{"compound": "Mg2SeTe", "space_group": "R-3m, rhombohedral", "method": "r²SCAN", "volume [Å^3/atom]": 23.3}